r²SCAN+rVV10 gives rhombohedral Zr$_2$Mg (0001) (R-3m) a work function of 3.18 eV. DFT (r2SCAN) gives monoclinic Cu$_7$Ge$_3$ (510) (C2/m) a work function of 4.67 eV. DFT (r2SCAN) predicts that the (10-10) surface of Zr5Ge4 (P63/mcm) has a work function of 4.39 eV. r²SCAN+rVV10 gives the (001) surface of Zr2CuSb3 (P-4m2) a work function of 4.71 eV. DFT (r2SCAN) predicts that tetragonal Sn$_2$Ag$_2$Sr (112) (I4/mmm) has a work function of 4.14 eV. DFT (r2SCAN) predicts that tetragonal SnWTa$_2$ (112) (P4$_2$/mmc) has a work function of 4.20 eV. DFT (r2SCAN) gives the (10-2) surface of BiPd2Te3 (P21) a work function of 4.75 eV. DFT (r2SCAN) gives hexagonal AlNiTh (10-10) (P-62m) (no spin) a work function of 2.90 eV. DFT (r2SCAN) predicts that the (010) surface of CaRhSn2 (Cmcm) has a work function of 2.99 eV. DFT (r2SCAN) predicts that cubic Cu$_4$HfMg (100) (F-43m) has a work function of 4.04 eV. DFT (r2SCAN) predicts that the (100) surface of SrNi5P2 (Immm) has a work function of 3.73 eV. DFT (r2SCAN) predicts that orthorhombic RhTbGe (201) (Pnma) has a work function of 3.57 eV.